Calculated properties

Formula  Symmetry  Case  Functional  Remark  Result
hydroxylated (-111)-oriented monoclinic HfO2 surface with 2.3 × 10¹⁴ terminal and 2.3 × 10¹⁴ bridging OH per cm²  -  band of the bend of OH bonded to two Hf (the higher in wavenumber of 2 such; 2 modes per cell) at the reacting site before the step O-H* + Si(nPr)Cl3 → O-Si(nPr)Cl2* + HCl, 1.3 nm² cell  PBEsol  not checked against measurements; rough, from few k-points  integrated IR absorption intensity per cell, summed over both in-plane polarisations 220 km/mol
quartz (SiO2)  No. 154  nitrogen–sulfur complex (NO–SO), charge 0, spin 1/2, about C1 symmetry, nucleus: O with 2 Si at 1.61 to 1.62 Å, 2.62 Å from the atom with the most spin  HSE06  -  p-projected spin magnetization within the atom's PAW sphere 0.032 electrons